{"compound": "ordered Hf0.5Zr0.5O2", "space_group": "Pc, No. 7", "system": "aluminum–tungsten defect pair (Al_Zr–W_Hf), polar orthorhombic phase, Hf and Zr in alternate (001) planes, charge -2, spin 3/2, about C1 symmetry, nucleus: Zr with 7 O at 2.05 to 2.24 Å, 3.42 Å from the atom with the most spin", "method": "DD-PBE0 on HSE06 geometries", "remark": "hardly checked against measurements for such a metal; the isotropic part is numerically unsure by about 3 MHz; the isotropic part lacks core polarization", "isotropic ⁹¹Zr hyperfine coupling a [MHz]": -5.72}
{"compound": "zircon-type ZrSiO4", "system": "aluminum–hydrogen defect pair (Al_Si–H_i), charge +1, spin 1/2, about C1 symmetry, nucleus: Zr with 8 O at 2.06 to 2.32 Å, 2.23 Å from the atom with the most spin", "method": "DD-PBE0 on HSE06 geometries", "remark": "the isotropic part is numerically unsure by about 3 MHz; the isotropic part lacks core polarization", "isotropic ⁹¹Zr hyperfine coupling a [MHz]": 8.22}
{"compound": "low quartz (silicon dioxide)", "system": "zirconium–copper defect pair (Zr_Si–Cu_i), charge +2, spin 1/2, about C1 symmetry, nucleus: Zr with 4 O at 1.88 to 2.06 Å, part of the defect, 3.0 Å from the atom with the most spin", "method": "DFT-HSE06", "remark": "hardly checked against measurements for such a metal; the isotropic part is numerically unsure by about 3 MHz; the isotropic part lacks core polarization", "isotropic ⁹¹Zr hyperfine coupling a [MHz]": 4.19}
{"compound": "monoclinic ZrO2", "space_group": "P21/c", "system": "C on O's site next to Y on Zr's site, charge +2, spin 1/2, on the O site with 3 Zr at a mean 2.09 Å, about C1 symmetry, nucleus: Zr with 6 O at 2.04 to 2.32 Å and 1 C at 2.54 Å, 2.54 Å from the atom with the most spin", "method": "DD-PBE0 on HSE06 geometries", "remark": "the isotropic part is numerically unsure by about 3 MHz; the isotropic part lacks core polarization", "isotropic ⁹¹Zr hyperfine coupling a [MHz]": -41.3}
{"compound": "monoclinic hafnia", "system": "nitrogen–zirconium defect pair (N_O–Zr_Hf), charge 0, spin 1/2, on the O site with 3 Hf at a mean 2.08 Å, about C1 symmetry, nucleus: Zr with 6 O at 2.04 to 2.25 Å and 1 N at 2.19 Å, part of the defect, 2.19 Å from the atom with the most spin", "method": "DD-PBE0 on HSE06 geometries", "remark": "this charge is never the stable one; the isotropic part is numerically unsure by about 3 MHz; the isotropic part lacks core polarization", "isotropic ⁹¹Zr hyperfine coupling a [MHz]": 11.2}
{"compound": "α-Al2O3", "space_group": "R-3c", "system": "Zn on Al's site next to Zr on Al's site, charge +1, spin 1/2, about C1 symmetry, nucleus: Zr with 6 O at 1.96 to 2.19 Å, part of the defect, 4.28 Å from the atom with the most spin", "method": "r2SCAN on HSE06 geometries", "remark": "the isotropic part is numerically unsure by about 3 MHz; the isotropic part lacks core polarization; in a test radical the isotropic part was over 25% off the all-electron value", "isotropic ⁹¹Zr hyperfine coupling a [MHz]": 0.27}